Simulation summary

Formula  Symmetry  Method  Shear modulus [GPa]  Tensile modulus [GPa]
orthorhombic LaMg₅Ir₂  Immm  r2SCAN  33  85
Cu2CdO4  I41/a  r2SCAN  56  150
Zr6GaC4  Cmcm  r2SCAN  122  297
orthorhombic Pd₃Pb₂Te  Cmcm  r2SCAN  24  65
rhombohedral Bi₂Cd₃Al₂Te₃  R3m  r2SCAN+rVV10  18  47
orthorhombic SmIr₂B₂  Fddd  r2SCAN  53  147
rhombohedral Ta₄C₃  R3m  r2SCAN  174  436
Ni19Ge12  C2  r2SCAN  62  167
Zr3BiTe  P4/nmm  r2SCAN+rVV10  34  82
tetragonal Ga₂SiSe  I-42d  r2SCAN  38  95
tetragonal Fe₄Pt  I4/m  r2SCAN  85  224
rhombohedral Ga₂Ti₅N₃  R-3m  r2SCAN  122  301